formula & system & theory & remark & largest free energy barrier at 25 °C measured from the reactants or any preceding minimum [kJ mol⁻¹] & log10(k_Eyring/s⁻¹) per bond at 25 °C with 1 mol/L etchant \\
\hline
Si–H oxidation reaction between SiH2F-H and CH3C(O)OOH in water & explicit solvation by 3 extra waters, 1 molar etchant, oxidation in more than one elementary step & LC-ωPBE-D3(BJ)/SMD//B3LYP-D4 & this method missed its lab check & 102.5 & -5.2 \\